Simulation summary

* Ba2ZrGeO6 (P4/mmm): DFT-LDA calculated direct band gap 2.022 eV
* CsYSeTe (R3m), on the lattice of CsAcSeTe: MS-B86bl calculated direct band gap 2.585 eV
* palladium dioxide (P6_3mc, no. 186), +0.5% biaxial strain in the (0001) plane: HSE06+D3(BJ) calculated direct band gap 2.899 eV
* Li5Cl4F (R-3m, no. 166): vdW-DF2 calculated direct band gap 5.380 eV
* Al2S2Se (Imm2): DFT-LDA calculated direct band gap 0.937 eV
* AgLiB2Se4 (I-4, no. 82), on the lattice of LiAgB2S4: DD-r²SCANH calculated direct band gap 3.111 eV
* AlLuMgO4 (Imma, no. 74), -1% uniaxial strain along [010]: HSE06 hybrid DFT calculated direct band gap 5.104 eV
* chalcopyrite zinc tin arsenide, -0.5% biaxial strain in the (001) plane: evGW@r²SCAN calculated direct band gap 0.682 eV; vs expt.: unstrained ZnSnAs2 (chalcopyrite, I-42d): band gap 0.73 eV (300 K)
* GaAlSb2 (Pmc21): r2SCAN meta-GGA calculated direct band gap 0.820 eV
* KLiTe (P-6m2), on the lattice of KLiSe: optPBE-vdW calculated direct band gap 2.466 eV
* AlSCl (P3m1, no. 156): r²SCAN0 calculated direct band gap 6.358 eV
* Ga2In3As4Sb (R3m, no. 160): CAM-B3LYP calculated direct band gap 1.321 eV
* Cs2GeCl5I (I4mm), +1.5% biaxial strain in the (110) plane: HISS calculated direct band gap 2.595 eV
* Ni4Ti2ZrHfGe4 (Pm, no. 6), +2.25% shear strain between [010] and [001]: N12-SX calculated direct band gap 0.747 eV
* SnCuLaS3 (P2_1/m, no. 11), -1% biaxial strain in the (001) plane: r²SCANh calculated direct band gap 2.287 eV
* Be4SO3 (Amm2, no. 38), +2% biaxial strain in the (001) plane, other dimensions held: HISS calculated direct band gap 4.941 eV